r²SCAN+rVV10 gives AlKF4 (Cmcm) (remark: without LO-TO splitting) a highest phonon wavenumber at q = 0 (without LO–TO splitting) of 699 cm⁻¹.